In$_{4}$P$_{2}$AsSb in Pmm2 was studied in PET-OMat-S (machine-learned potential), where its elastic Debye temperature θ$_{D}$ equals 241.9 K.

Within DFT-PBE, a (010) film of TiSi (about 8 Å thick, with Mo for the outermost Ti) is found to have an electron work function of 4.20 eV.